Computed values

PBEsol on HSE06 geometries predicts that a titanium atom occupying a zirconium lattice site in monoclinic ZrO2 (P2_1/c) (charge -1, spin 1/2, about C1 symmetry, nucleus: Zr with 7 O at 2.06 to 2.29 Å, 3.43 Å from the atom with the most spin) (remark: hardly checked against measurements for such a metal; the isotropic part is numerically unsure by about 3 MHz; the isotropic part lacks core polarization) has an a_iso(⁹¹Zr) of -5.49 MHz.